DFT results

| Formula | Symmetry | Method | Result |
|---|---|---|---|
| GeSr3Te4 | Pmn21 | r2SCAN+rVV10 | mean phonon frequency ⟨ω⟩ for Sr atoms 108 cm-1; mean phonon frequency ⟨ω⟩ for Ge atoms 102 cm-1; mean phonon frequency ⟨ω⟩ for Te atoms 88 cm-1 |
| CaCoO6Te | C2 | r2SCAN+U | mean phonon frequency ⟨ω⟩ for Ca atoms 200 cm-1; mean phonon frequency ⟨ω⟩ for Co atoms 358 cm-1; mean phonon frequency ⟨ω⟩ for Te atoms 250 cm-1; mean phonon frequency ⟨ω⟩ for O atoms 475 cm-1 |
| Bi2CaMn2 | P21/m | r2SCAN | average phonon frequency 112 cm-1; T_D derived from the average phonon frequency 214 K; max. phononic bandgap width 11 cm-1; E_ZPE 20.7 meV/atom; heat capacity per unit mass at constant volume and 298 K 0.213 kJ/(kg K) |
| Co(NO3)2·2H2O | P21/c | r2SCAN+U+rVV10 | mean phonon frequency ⟨ω⟩ for Co atoms 201 cm-1; mean phonon frequency ⟨ω⟩ for N atoms 938 cm-1; mean phonon frequency ⟨ω⟩ for H atoms 1683 cm-1; mean phonon frequency ⟨ω⟩ for O atoms 478 cm-1 |